{"formula": "BaSr3Li4Sb4", "sg": "C2/m", "xc": "MS-B86bl", "remark": "doubtful: it includes the strain energy of another functional's geometry", "E_f [eV per atom]": -1.0}
{"formula": "TaGa2", "sg": "P4/mmm", "xc": "HSE06", "remark": "doubtful: it includes the strain energy of another functional's geometry", "E_f [eV per atom]": -0.1}
{"formula": "Pb3Sn2S2Se3", "sg": "R3m", "xc": "LDA", "remark": "doubtful: it includes the strain energy of another functional's geometry", "E_f [eV per atom]": -0.5}
{"formula": "MgPb2HgTe4", "sg": "P2/m", "xc": "PET-OMat-S (machine-learned potential)", "E_f [eV per atom]": -0.4}
{"formula": "BaPtP2", "sg": "P2/m", "xc": "PBEsol", "E_f [eV per atom]": -1.0}
{"formula": "In4Al2PAs5", "sg": "P3m1", "xc": "PET-MAD-S 1.6 (machine-learned potential)", "E_f [eV per atom]": -0.4}
{"formula": "ScZn2Si", "sg": "P4/mmm", "xc": "r2SCAN", "E_f [eV per atom]": -0.4}
{"formula": "HfTaTi2N2", "sg": "Pm", "xc": "TM", "E_f [eV per atom]": -1.3}
{"formula": "Ta2SiC", "sg": "Immm", "xc": "r2SCAN", "E_f [eV per atom]": -0.2}
{"formula": "BeAu2Br4", "sg": "I-42m", "xc": "PBEsol+D3(BJ)", "remark": "doubtful: it includes the strain energy of another functional's geometry", "E_f [eV per atom]": -0.4}
{"formula": "Ba2P", "sg": "I4/mmm", "xc": "LDA", "E_f [eV per atom]": -0.9}
{"formula": "Mg2NbRh4In", "sg": "P4/mmm", "xc": "LAK", "E_f [eV per atom]": -0.6}
{"formula": "CoPS (cobalt phosphosulphide)", "sg": "P213", "xc": "HSE06", "E_f [eV per atom]": -0.6}
{"formula": "InGa2P3", "sg": "Cc", "xc": "LDA", "remark": "doubtful: it includes the strain energy of another functional's geometry", "E_f [eV per atom]": -0.3}
{"formula": "TiTa2W", "sg": "P4/mmm", "xc": "SevenNet-l3i5 (machine-learned potential)", "E_f [eV per atom]": -0.1}
{"formula": "Pt2SSe", "sg": "P-4m2", "xc": "PET-OMAD-S (machine-learned potential)", "E_f [eV per atom]": -0.4}